Computed values

With r2SCAN, for the best-conducting or the mean polarisation, we obtain for LiPtSn [F4̄3m, #216] (remark: above a zero of ε1 at 4.38 eV that is too damped to count) a lowest plasmon excitation energy (polarization-averaged or polarized along the best-conducting direction) of 7.35 eV. Calculations on Zr₂Rh [P6₂22, #180] with PBEsol yield a ρ_calc of 8.22 g cm⁻³ and a N(E_F) of 1.06 per eV per atom. With full matrix elements in PBEsol, on HSE06's bands, we obtain for rock-salt sodium hydride (carriers: holes) a hole mobility calculated with full matrix elements of 15 cm2/V·s. Calculations on AgBI₄ [I4̄, #82] with HSE06 yield a calculated bandgap energy of 3.74 eV. With PBEsol, quasi-harmonic to first order, we obtain for filled skutterudite CaOs₄Sb₁₂ a direction-averaged linear CTE at 300 K from PBEsol of 10.1 10⁻⁶/K, a PBEsol mean coefficient of linear thermal expansion (CLTE) between 300 and 1000 K of 10.5 10⁻⁶/K, a mode-averaged Grüneisen parameter at 300 K calculated with the PBEsol functional of 1.90 and an isochoric thermal pressure coefficient at 300 K calculated with the PBEsol functional of 3.24 MPa/K. Calculations on MgPd₆SnB [F4̄3m, #216] with a learned potential, Reuss's bound at 300 K, on a structure that the potential relaxed and DFT didn't yield a Reuss-averaged bulk modulus B_R at 300 K (ML potential) of 160.4 GPa. With r2SCAN+D4, we obtain for Ta2BSe2 [P-3m1] a resistivity scaling figure of merit ρ_0 × λ (worst axis) of 402.1 10⁻¹⁶ Ω m² and a mean in-plane plasma energy ħω_p of 4.68 eV. Calculations on NaHfSe₂ [R3̄m, #166] with r2SCAN+rVV10 yield a ρ_calc of 6.86 g cm⁻³, an energy above the convex hull of competing phases of 42 meV atom⁻¹, a cohesive energy of the solid of 4.75 eV/atom and a N(E_F) of 0.35 per eV per atom. Calculations on BeNH [P4/nmm] with r2SCAN+rVV10 yield a ρ_calc of 1.88 g cm⁻³, an energy above the convex hull of competing phases of -7 meV atom⁻¹ and a cohesive energy of the solid of 4.57 eV/atom. Calculations on ilmenite-type ZnGeO3 [R-3] with r2SCAN yield an electron density-of-states effective mass of 0.26 m_0, an electron effective mass in the lightest direction of 0.26 m_0, a largest principal value of the conduction-band effective mass tensor of 0.27 m_0, a CB to CB+1 separation ΔE at the CBM k-point of 3.75 eV, a density of states effective mass of holes m_dh of 10.89 m_0 and an effective hole mass m_h* along the direction of smallest mass of 1.82 m_0. With r2SCAN+rVV10, we obtain for Ga₃Ge₃Mo₂Te₇ [P312, #149] a heat of formation of -0.27 eV/atom. Calculations on Na₂LiCoF₆ [I4/m, #87] with r2SCAN+U yield a net magnetization of 0.00 μB per atom. Calculations on LiLa₃Bi₅ [P6₃/mcm, #193] with LDA yield an atomic volume of 28.2 Å³/atom. Calculations on TiSnO₃ [P3̄1m, #162] with r2SCAN+rVV10 yield a net magnetization of 0.00 μB per atom. With DD-r2SCANH with spin-orbit coupling, we obtain for TlH₃S₂ [Pmma, #51] a difference between the lowest direct and fundamental band gaps (E_dir − E_g) in DD-r2SCANH of 0.09 eV. Calculations on LiCa₃NbN₄ [I4₁/a, #88] with HSE06 yield a calculated bandgap energy of 2.86 eV. Calculations on BaCdSb2 [Imm2] with HSE06+D3 yield a net magnetization of 0.00 μB per atom. With phonons alone in r2SCAN, at 300 K, we obtain for Ir4ZnAl3 [Im-3m] a r2SCAN electron mean free path at 300 K of 75.3 nm. With at 0 K, r2SCAN, we obtain for AgInSiSe4 [I-4] a largest linear electro-optic coefficient at constant strain of 6.88 pm/V, a maximum clamped electro-optic figure of merit n³r of 113.7 pm/V and a clamped (n³r/ε)_max with ε along the field of 11.78 pm/V. Calculations on NaLiMg2Cl6 [R3] with r2SCAN, at 0 K, by one route yield a P_sp of 20.7 μC/cm². With r2SCAN+D4, we obtain for LiI·H2O [Pmma] an electron density-of-states effective mass of 0.54 m_0, a minimum energy separation to the next conduction band for states near the CBM of 0.04 eV, an electron effective mass in the lightest direction of 0.36 m_0, a largest principal value of the conduction-band effective mass tensor of 0.62 m_0, a CB to CB+1 separation ΔE at the CBM k-point of 0.04 eV and a density of states effective mass of holes m_dh of 2.64 m_0. Calculations on RaAg₂ [Fd3̄m, #227] with PBEsol with the coupling to phonons yield a Sommerfeld coefficient of 2.74 mJ/(mol K²). With PBEsol with the coupling to phonons, we obtain for LiRh₃ [Imm2, #44] a Sommerfeld coefficient of 11.37 mJ/(mol K²). With r2SCAN, we obtain for CaNiAl9 [P63/mmc] a ρ_calc of 2.93 g cm⁻³, an energy above the convex hull of competing phases of 2 meV atom⁻¹, a cohesive energy of the solid of 3.80 eV/atom and a N(E_F) of 0.29 per eV per atom.